Computed values

- SrAg<sub>6</sub>F<sub>8</sub> [R-3], O<sub>F</sub> (7-fold site), 1 in 24: DFT-PBEsol substitution energy 2.05 eV
- Pd3CuSe6 [R3], C substituting for Se (site 1 of 2), 1 in 24: DFT-HSE06 substitution energy 4.42 eV
- ordered Sr<sub>0.75</sub>Ca<sub>0.25</sub>O [Pm-3m], F<sub>O</sub> (next to 6 Sr), 1 in 16: DFT-PBEsol (remark: doubtful) substitution energy 0.56 eV
- LuIr<sub>3</sub>B<sub>2</sub> [P6/mmm], Sr<sub>Lu</sub>, 1 in 6: DFT-r2SCAN substitution energy 1.43 eV
- NbSiSe [P4/nmm], Ga<sub>Si</sub>, 1 in 8: r2SCAN+D3(BJ) substitution energy 0.43 eV
- ScPtNiSn [F-43m], Zr<sub>Sc</sub>, 1 in 8: DFT-PBEsol substitution energy 0.39 eV
- MgCr<sub>5</sub>Se<sub>8</sub> [I-4m2], Cl<sub>Se</sub> (next to 4 Cr), 1 in 16: DFT-PBEsol substitution energy -0.23 eV
- Ca<sub>3</sub>BPO<sub>3</sub> [P6<sub>3</sub>/mmc], Ge<sub>B</sub>, 1 in 6: DFT-HSE06 substitution energy 4.74 eV